DFT results

r²SCAN predicts that the (11-21) Fe3 Mn3 Nb2 Si2 Zr2 surface [P-6m2, #187] has a specific surface energy of 2.3 J m-2. r2SCAN+rVV10 predicts that Cs4 Pt1 Te1 [Pmn21, #31] has a volume of 44 Å3/atom.